DFT results

Task: estimate the r²SCAN result for trigonal Nb₆Mg₃O₁₁ (P3̄m1).
Answer: single-crystal elastic constant C11 340 GPa, single-crystal elastic constant C12 134 GPa, single-crystal elastic constant C13 123 GPa, single-crystal elastic constant C33 336 GPa, single-crystal elastic constant C44 82.1 GPa and single-crystal elastic constant C14 4.8 GPa

Q: What does r²SCAN give for Eu2Rh3Ga9 (Cmcm)?
A: The ΔH_f is -0.68 eV per atom.

Q: What does r²SCAN+rVV10 give for rhombohedral PaHTeI (R3m)?
A: The magnetic moment is 0.25 μB per atom.

Task: estimate the r²SCAN result for Nb2NiP (P21/m).
Answer: ρλ along the worst axis 23.2 ×10⁻¹⁶ Ω m²